Calculations on K2CdO2 (I4/mmm, tetragonal) with DFT (PBEsol) (remark: without LO-TO splitting) yield a top zone-centre optical mode of 629 1/cm. With hybrid DFT (HSE06), we obtain for Ag5Li (Pmmm, orthorhombic) (remark: without LO-TO splitting) a top zone-centre optical mode of 303 1/cm.